Nb₃TeCl₇ (space group P3̄m1); r2SCAN+rVV10; hole mass (in the ab plane): 3.9 m_e; hole mass (along c): 6.3 m_e
BaTa₂O₆ (space group P4/mmm); r2SCAN; hole mass (in the ab plane): 2.6 m_e; hole mass (along c): 1.7 m_e
GaAlCl₄ (space group Pnna); r2SCAN+rVV10; hole mass (along c): 2.2 m_e; hole mass (along a): 4.2 m_e; hole mass (along b): 12 m_e
In2TeS2 (space group I41md); r2SCAN+rVV10; hole mass (in the ab plane): 3.5 m_e; hole mass (along c): 4.3 m_e
CrO₃ (space group Pnma); r2SCAN+rVV10; hole mass (along b): 1.5 m_e; hole mass (along c): 4.5 m_e; hole mass (along a): 35 m_e
WO(SO₄)₂ (space group P2₁/c); r2SCAN+rVV10; hole mass (normal to the bc plane): 19 m_e; hole mass (along b): 21 m_e
Tl₂PuGeSe₄ (space group P2/m); r2SCAN+rVV10; hole mass (along b): 0.41 m_e; hole mass (along [101]): 0.41 m_e; hole mass (at 5° from [10−1]): 4.2 m_e
Ce₂Hf₂O₅S₂ (space group I4/mmm); r2SCAN; hole mass (in the ab plane): 2.9 m_e